rev-vdW-DF2 run on Si/Ti-terminated Ti5Si3(0001) with adsorbed cyclo-CCCCHCH (remark: the program warned about an electronic state) finished: shortest C-Ti distance (adsorbate C, surface Ti) = 2.08 angstrom, shortest C-Si distance (adsorbate C, surface Si) = 2.03 angstrom, r_max(C–C), adsorbate-internal bonds = 1.45 angstrom, C–H bond length in the adsorbate = 1.09 angstrom
r2SCAN+rVV10 run on CF2 on fluorinated tetragonal (anatase) TiO2(001) with terminal F at 4.7 nm⁻², undissociated, 0.78 molecules/nm² (remark: distant slab atoms move, so it may depend on the cell's size; the real surface's reconstruction is left out; at best metastable, as a reacted form is lower in r2SCAN+rVV10) finished: shortest adsorbate–surface C–Ti distance = 2.07 angstrom, shortest adsorbate–surface C–O distance = 1.38 angstrom, largest C-F bond length change upon adsorption = 0.045 angstrom